First-principles data

Within r2SCAN meta-GGA, pyrite-type PdN2 (space group Pa-3) is found to have a G of 41 GPa and an elastic modulus (E) of 103 GPa.
Within r²SCAN+rVV10, tetragonal La4BiTe7(112) surface (space group No. 115) is found to have a work function of 4.05 eV.
orthorhombic W2Mo3Si3 (space group No. 72) was studied in r²SCAN, with independent particles, where its k_film(193 nm) equals 2.11, its refractive index n of the film at 193 nm equals 2.19 and its absorber thickness for OD = 3 at λ = 193 nm equals 49 nm.
monoclinic Nb4MoSe2S2 (space group No. 12) was studied in r2SCAN meta-GGA, where its bulk modulus equals 133 GPa.
Within r2SCAN meta-GGA, the (111) face of cubic trinickel silicide (Ni3Si) (space group No. 221) (nonmagnetic calculation) is found to have a surface energy γ of 2.17 J/m2.
Within r2SCAN meta-GGA, zinc-blende GaP (space group F-43m) is found to have a BTE-calculated LTC along the a axis at 300 K using r2SCAN of 102.25 W m-1 K-1, a lattice contribution to the thermal conductivity along b at 300 K (Boltzmann transport, r2SCAN meta-GGA) of 102.25 W m-1 K-1, a c-axis κ_lat at 300 K from first-principles Boltzmann transport (r²SCAN) of 102.25 W m-1 K-1, a phonon mean free path at 50% cumulative lattice thermal conductivity at 300 K (BTE, r2SCAN) of 733.9 nm, an average lattice thermal conductivity κL at 300 K without isotope scattering (Boltzmann transport equation, r2SCAN) of 113.20 W m-1 K-1 and a r2SCAN BTE 4ph share of heat-carrying phonon scattering at T = 300 K of 14.7 %. In the lab, GaP (F-43m) shows a thermal conductivity of 77 W/(m K) (zincblende, 298 K) and a thermal conductivity of 0.8 W/(cm K).
Within G0W0@r²SCAN, rhombohedral Sn4As3 (space group No. 166) is found to have an excited-electron lifetime at 2 eV from one-shot GW of 11.8 fs, an electron λ_inel (2 eV, G₀W₀) of 16.0 nm, an electron λ_inel (5 eV, G₀W₀) of 2.4 nm, a hot-hole lifetime at 2 eV (G0W0) of 11.2 fs and a hot-hole inelastic mean free path λh at 2 eV from one-shot GW of 8.8 nm.
tetragonal Mg4Te3Se (space group No. 115) was studied in HSE06, of the electrons alone, at long wavelengths, where its refractive index anisotropy (Δn) equals 0.005 and its refraction index equals 2.188.
monoclinic Sn3WO6(001) surface (space group No. 15) was studied in r²SCAN+rVV10, where its surface energy γ equals 0.27 J/m2.
Within r²SCAN+rVV10, the (100) surface of Y3CBi (space group Cmmm) is found to have a surface energy γ of 1.03 J/m2.
Within Boltzmann equation in r²SCAN, RbGe3As3 (space group Pnma) is found to have a r2SCAN coherence fraction κC/(κP + κC) at 300 K of 4.40 %, an anisotropy factor κ_lat(max)/κ_lat(min) at T = 300 K from the BTE with the r2SCAN meta-GGA of 12.95, a lattice contribution to the thermal conductivity along the least conducting axis at 300 K, calculated by solving the BTE with the r²SCAN functional of 0.35 W m-1 K-1, a mean relative phonon linewidth at 300 K (r2SCAN) of 1.5 % and a κl,avg (300 K, phonon BTE, r2SCAN) of 1.91 W m-1 K-1.
Within r2SCAN meta-GGA, monoclinic SrLa2WO7 (space group No. 14) is found to have a BTE-calculated LTC along the a axis at 300 K using r2SCAN of 2.41 W m-1 K-1, a lattice contribution to the thermal conductivity along b at 300 K (Boltzmann transport, r2SCAN meta-GGA) of 2.02 W m-1 K-1, a c-axis κ_lat at 300 K from first-principles Boltzmann transport (r²SCAN) of 2.27 W m-1 K-1, a phonon mean free path at 50% cumulative lattice thermal conductivity at 300 K (BTE, r2SCAN) of 36.3 nm, an average lattice thermal conductivity κL at 300 K without isotope scattering (Boltzmann transport equation, r2SCAN) of 2.18 W m-1 K-1 and a r2SCAN BTE 4ph share of heat-carrying phonon scattering at T = 300 K of 4.6 %.